DFT results

Crystal	System	Functional	Remark	Result
gas-phase reaction B(OMe)3 + HF → BF(OMe)2 + MeOH	-	r2SCAN-D4//PBE0-D3(BJ)	not checked against measurements	reaction enthalpy at 298 K -14.3 kJ/mol
gas-phase reaction WCl5 + Si(CH3)(OSiH3)3 → W(CH3)Cl4 + SiCl(OSiH3)3	second reactant: a molecular model of a methyl; surface modeled: a low-k organosilicate	ωB97M-V//ωB97X-D3(BJ)	not checked against measurements; strong spin-orbit coupling is left out	reaction enthalpy at 298 K -2.0 kJ/mol; Gibbs energy of reaction at 100 °C and 1 bar -14.0 kJ/mol; Gibbs energy of reaction at 200 °C and 1 bar -16.8 kJ/mol; Gibbs energy of reaction at 300 °C and 1 bar -19.5 kJ/mol; Gibbs energy of reaction at 400 °C and 1 bar -22.1 kJ/mol
gas-phase reaction InF3 + CH3OH → In(CH3O)F2 + HF	-	ωB97M-V//ωB97X-D3(BJ)	-	reaction enthalpy at 298 K 24.8 kJ/mol; Gibbs energy of reaction at 100 °C and 1 bar 25.1 kJ/mol; Gibbs energy of reaction at 200 °C and 1 bar 25.7 kJ/mol; Gibbs energy of reaction at 300 °C and 1 bar 26.3 kJ/mol; Gibbs energy of reaction at 400 °C and 1 bar 26.8 kJ/mol
the gas-phase reaction Hf(CH3O)(MeCp)2(CH3) + HOSiH2OSiH2OH → Hf(OSiH2OSiH2OH)(MeCp)2(CH3) + CH3OH	second reactant: a molecular model of a pair of neighbouring silanols; surface modeled: silica	r2SCAN-D4//ωB97X-D3(BJ)	not checked against measurements	reaction enthalpy at 298 K -35.6 kJ/mol